[transition-state theory on r2SCAN+rVV10] TiN(111), with a full layer of O in the places of the next N, and H on one O in three, carrying the product of O-H* + CoCp(CO)2 → O-Co(CO)2* + CpH, reaction Co(CO)2* + H2 → CoH(CO)2* + H* (with that H on an atom that held the fragment), 0.93 nm² cell, gas at 10 Pa (remark: not checked against measurements; includes a rearrangement of the surface; the precursor's own reaction is doubtful; the product can fall back, so it assumes a further step that takes 1 s; with estimated vibrations): log10 of the net rate per site in s⁻¹, ignoring competing reactions (150 °C) = -16.3, log10 of the net rate per site in s⁻¹, ignoring competing reactions (250 °C) = -15.4, log10 of the net rate per site in s⁻¹, ignoring competing reactions (350 °C) = -14.7, log10 of the net rate per site in s⁻¹, ignoring competing reactions (450 °C) = -14.3
[transition-state theory on r2SCAN+rVV10] alpha-cristobalite SiO₂(101) with 4.9 surface OCH₃ sites/nm², MoCl5 adsorbed, 1.63 nm² cell (remark: not checked against measurements): Arrhenius activation energy of molecular desorption (250 °C) = 0.71 eV, log10 of the prefactor of molecular desorption in s⁻¹ (250 °C) = 17.7, log10 of the rate constant of molecular desorption in s⁻¹ (150 °C) = 9.2, log10 of the rate constant of molecular desorption in s⁻¹ (250 °C) = 10.8, log10 of the rate constant of molecular desorption in s⁻¹ (350 °C) = 11.9, log10 of the rate constant of molecular desorption in s⁻¹ (450 °C) = 12.7
[r2SCAN+rVV10] pristine Ru(0001), reaction Ru(tmm)(CO)3 → Ru(tmm)(CO)3* (between the inhibitors; Ru(tmm)(CO)3 = tricarbonyl(trimethylenemethane)ruthenium) at a full inhibitor layer of (dimethylamino)dimethyl(octyl)silane (bound by SiMe2(nOct)(NMe2) → SiC12H28N* + ½ H2; 1.9 per nm²), 1.57 nm² cell (remark: not checked against measurements): reaction energy (from the separated reactants to the adsorbed products) = -2.93 eV
[transition-state theory on rev-vdW-DF2//r2SCAN+rVV10] native oxide of tungsten, modeled as amorphous WO₃ with 4.1 OH per nm², reaction Ru(chd)(CO)3 → C9H7O3Ru* + H* (by C-H scission; Ru(chd)(CO)3 = tricarbonyl(1,3-cyclohexadiene)ruthenium), 1.46 nm² cell, gas at 10 Pa (remark: this method missed its lab check on sticking probabilities; a by-product's leaving isn't counted; a higher saddle may lie on the way; an unconfirmed saddle; an upper limit; one patch of a glass that a learned potential made; other bonds change too; the product can fall back, so it assumes a further step that takes 1 s; the product isn't quite the equation's; with estimated vibrations): log10 of the net rate per site in s⁻¹, ignoring competing reactions (150 °C) = -22.2, log10 of the net rate per site in s⁻¹, ignoring competing reactions (250 °C) = -20.8, log10 of the net rate per site in s⁻¹, ignoring competing reactions (350 °C) = -19.8, log10 of the net rate per site in s⁻¹, ignoring competing reactions (450 °C) = -19.1